Crystal; Symmetry; Functional; Result
Ca₁₅Sn₁₆RuO₄₈; R3, No. 146; B3LYP; formation energy -2.30 eV per atom
Na2Ba3Ca5B6N12; P2/m; an estimate of Ce³⁺'s light (r2SCAN+U ΔSCF and a learned potential's force constants, scaled to measurement); estimated energy of Ce³⁺'s 5d-4f emission 2.07 eV
Ba₂YAgO₃Te; P4̄2₁m, No. 113; r2SCAN, of the electrons alone, at long wavelengths; "refractive index 2.297; birefringence 0.068"
Lu₂Si₂O₇; Fd3̄m, No. 227; HSE06; formation energy -3.21 eV per atom